According to optPBE-vdW, a neutral Sr-on-La antisite in SrLaCu2As2 [P-3m1] (24-atom cell, from the pure elements) (remark: doubtful: it includes the strain energy of another functional's geometry) has a defect formation energy of 0.54 eV.
According to r2SCAN, a neutral silicon vacancy defect (Vac_{Si}) (site 4 of 6) in Si8C7Ge [Pmm2, #25] (32-atom cell, μi = μi(pure element)) has a defect formation energy of 5.93 eV.
According to r²SCAN+rVV10, a neutral selenium vacancy defect (Vac_{Se}) (site 1 of 5) in HfPd4Te5Se5 [P3m1, #156] (45-atom cell, μi = μi(pure element)) has a defect formation energy of 1.09 eV.
At the LDA level, neutral aluminum on the strontium site (Al_{Sr}) in SrCaAuAl [Amm2, #38] (24-atom cell, μi = μi(pure element)) (remark: doubtful: it includes the strain energy of another functional's geometry) shows a defect formation energy of 1.13 eV.
At the r²SCAN+rVV10 level, a neutral sulfur vacancy defect (Vac_{S}) in MgSc4C2S [P-6m2, #187] (32-atom cell, μi = μi(pure element)) shows a defect formation energy of 4.83 eV.
According to HSE06, neutral carbon on the nitrogen site (C_{N}) (site 2 of 3) in HfNb5C3N3 [P3m1, #156] (48-atom cell, μi = μi(pure element)) (remark: doubtful: it includes the strain energy of another functional's geometry) has a defect formation energy of 1.22 eV.
According to MACE-MPA-0 (machine-learned potential), a neutral Cu-on-W antisite (next to 4 Ag and 8 Al) in W2Ag2CuAl3 [P4mm] (32-atom cell, from the pure elements) has a defect formation energy of -0.91 eV.
At the r2SCAN level, a neutral tin vacancy defect (Vac_{Sn}) in Ba3SnS4 [Pmm2, #25] (32-atom cell, μi = μi(pure element)) shows a defect formation energy of 0.37 eV.